According to B3LYP-D4/C-PCM with 12 explicit outer waters, [Cu(C2H2N3)(H2O)5]+ in aqueous media (octahedral, doublet, ligand bound by 1 ring N; ligand, in any protonation state: 1,2,4-triazole) has an average Cu–N(ring) bond length of 1.970 Å, a mean Cu–O(aqua) distance of 2.203 Å, a number of H-bonds donated by the solute to the outer waters of 8 and a number of hydrogen bonds donated to the solute by outer-shell water molecules of 5.